HSE06 ΔSCF on r2SCAN+rVV10 geometries gives a Cl atom (in Cl5Si2; bonded to Si; Cl-Si 2.07 Å; one of 4 alike) of reacted Si2Cl6 (split into Cl5Si2 (on Ge) and Cl (on Si)) on bare Si0.5Ge0.5(100) slab with surface dimers buckled in a p(2 × 2) pattern (coverage 0.82 × 10¹⁴ cm⁻²) (remark: its lab check passed, but had no case like this; one random arrangement of the alloy; other products may be lower) a core-level Cl 2p3/2 binding energy (from the vacuum level of the adsorbate-free surface, calibrated to one measured line) of 204.70 eV.
RPBE//rev-vdW-DF2 gives the reaction SiH2I2* → SiHI2* + H* on Si-terminated TaSi2(10-12) precovered with 11.8 Si per nm² (1.53 nm² cell) (remark: the reactant is unbound in this method, so this means little) an activation barrier from the adsorbed reactant of 0.39 eV.
r2SCAN+rVV10 gives the initially bare (1-102) surface of α-Al2O3 after O → 2 Cl exchange at 0.8 O sites per nm² (1.22 nm² supercell) (remark: from a provisional projection) a mean Cl-Al ICOHP (added Cl bonded to 1 Al) of -7.05 eV and a mean Cl-Al bond order ICOBI (added Cl bonded to 1 Al) of 0.79.
optB86b-vdW on r2SCAN geometries gives vacancy-mediated Y diffusion in MoC in P-6m2 (replacing molybdenum, with a molybdenum-site vacancy as its partner) (remark: not checked against measurements; activation energies built on it missed their lab check) a migration barrier (within the (001) plane) of 3.58 eV, a upper bound on the migration barrier (in all three dimensions) of 3.71 eV and a top of the highest hop in which the guest moves (above the lowest guest-vacancy pair) of 1.22 eV.
transition-state theory on r2SCAN+rVV10 predicts that a Zr monomer on Ag(100) (remark: this method missed its lab check on barriers) has a rate per path of hopping in the easiest direction (25 °C) of 140 s⁻¹, a rate per path of hopping in the easiest direction (100 °C) of 17000 s⁻¹, a rate per path of hopping in the easiest direction (250 °C) of 4e+06 s⁻¹ and a rate per path of hopping in the easiest direction (400 °C) of 8.3e+07 s⁻¹.
r2SCAN+rVV10 predicts that an N atom (in Cl3H5HfN3Ti; bonded to 2 H, Ti and Hf) of the adsorbed product of the step Hf-N-H* + TiCl4 → Hf-N-TiCl3* + HCl (earlier: HfCl4 binds at N-H and loses Cl as HCl, then NH3 replaces the grafted group's Cl with NH2, releasing HCl (three times)) on NH2/NH-terminated β-Si3N4(0001) with 6.0 NH2 nm⁻² and 6.0 NH nm⁻² (coverage 0.67 × 10¹⁴ cm⁻²) (remark: the product may have lower forms) has a shortest bond length N-H of 1.01 Å, a longest bond length N-H of 1.02 Å, a bond length N-Ti of 2.09 Å, a bond length N-Hf of 2.23 Å and a height above the adsorbate-free surface's top heavy atom of 1.9 Å.
rev-vdW-DF2 gives an ordered monolayer of the phosphonic acid C6H7O3P (R-PO(OH)2 → RPO3* + H2, R = phenyl) on pristine RuAl(110) (3.99 molecules/nm², 2 per cell) (remark: not checked against measurements; r2SCAN+rVV10's magnetism here may be an artefact) a reaction energy per molecule (from the uncoated surface and the gas, negative if favourable) of -2.24 eV, a reaction energy per area (from the uncoated surface and the gas, negative if favourable) of -8.9 eV/nm² and a work function of the uncoated surface of 4.94 eV.
G0W0@ωB97X-D3(BJ)//ωB97X-D3(BJ) predicts that gaseous Sn(OMe) (name: methoxotin) (remark: not checked against measurements) has a binding energy of occupied level 7 (counted from the highest, with levels of like energy grouped) of 15.2 eV, a binding energy of occupied level 8 (counted from the highest, with levels of like energy grouped) of 16.1 eV, a binding energy of occupied level 9 (counted from the highest, with levels of like energy grouped) of 21.8 eV and a binding energy of occupied level 10 (counted from the highest, with levels of like energy grouped) of 29.9 eV.